Computed values

the gas-phase dissociative electron attachment e⁻ + InEt(hmds) → InEt + hmds⁻, hmds: bis(trimethylsilyl)amido / PBE0-D3(BJ)//ωB97X-D3(BJ) (remark: not checked against measurements) / thermodynamic energy threshold E$_{thr}$ at 0 K -0.36 eV
rutile stannic oxide, Fe incorporated on the Sn sublattice, charge 0, spin 2, about D2h symmetry, nucleus: O with 2 Sn at 2.03 to 2.04 Å and 1 Fe at 2.06 Å, 2.06 Å from the atom with the most spin, mean of 2 alike / r²SCAN on HSE06 geometries (remark: in a test radical the isotropic part was over 25% off the all-electron value) / ¹⁷O Fermi contact term -22.2 MHz / ¹⁷O anisotropic HFCC A$_{aniso}$ (A∥ = A$_{iso}$ + 2A_aniso) -3.19 MHz
reaction [Cu(NH$_3$)(H$_2$O)$_2$]⁺ + NH$_3$ ⇌ [Cu(NH$_3$)$_2$]⁺ + 2 H$_2$O in water / ωB97M-V/SMD//B3LYP-D4 with 12 explicit outer waters plus a DLPNO-CCSD(T) correction found without them (remark: the same calculation in ωB97M-V/SMD missed its lab check; the method's mean absolute error on like measurements is 2.3 log units) / log10 of the stability constant at 25 °C 8.1
pseudomorphic Ni/Ag(110) / r²SCAN+rVV10 (remark: this method missed its lab check on wetting; two layers have merged into one denser, buckled layer) / ΔE per atom for adding monolayer 2 from unstrained bulk metal 0.64 eV / ΔE per atom for adding monolayer 3 from unstrained bulk metal -0.06 eV
Rh [Fm-3m], free-standing 0.43 nm diameter [100] nanowire, 4 atoms per repeat / PBEsol on rescaled r²SCAN geometries (remark: not checked against measurements) / formation energy per atom relative to the parent bulk crystal at 0 K 2.538 eV/atom / effective surface energy γ$_{eff}$ at 0 K (excess energy per nominal area) 3.21 J m-2
gaseous WF, name: tungsten monofluoride / binary-encounter-Bethe (BEB) theory on Hartree-Fock orbitals with an ωB97M-V threshold (remark: not checked against measurements; its ionization threshold is unsure; Hartree-Fock's electronic state may differ from DFT's) / maximum total EI cross section 6.64 Å² / electron energy at the peak of the ionisation cross section 73 eV
wurtzite AlN alloyed with Zn and Ti at 8.33% and 8.33% of the cation sites, respectively, (0001) thin film under -1% biaxial strain, one quasirandom Al$_{40}$Zn$_4$Ti$_4$N$_{48}$ supercell / r²SCAN+rVV10 (remark: not checked against measurements) / piezoelectrically stiffened longitudinal sound velocity along the c axis 10.26 km/s
amorphous InGaZnO$_4$ (a-InGaZnO$_4$), In atom (bonded to 6 O; 3.63 Å from the defect) at an O vacancy (charge 0; the missing O was bonded to 3 In and 1 Zn; nearest metals In at 1.3 Å, In at 2.1 Å, Zn at 2.2 Å, In at 2.9 Å and Ga at 3.0 Å) / r2SCAN meta-GGA (remark: not checked against measurements; a learned potential made the glass; with the core hole its sign may differ) / In 1s binding energy shift in the initial-state approximation, relative to the In mean in the pristine film -0.04 eV / change in the atom's initial-state In 1s binding energy on introducing the defect 0.07 eV